Calculated properties

- monoclinic VNbI$_6$ (space group P2/m): r2SCAN+rVV10 density ρ 5.44 g/cm^3, energy relative to competing phases 86 meV per atom, E$_{coh}$ 3.15 eV/atom, DOS at E$_F$ 0.22 per eV per atom
- orthorhombic VSnF$_8$ (space group Cmmm): r2SCAN+rVV10 density ρ 4.39 g/cm^3, energy relative to competing phases 6 meV per atom, E$_{coh}$ 4.45 eV/atom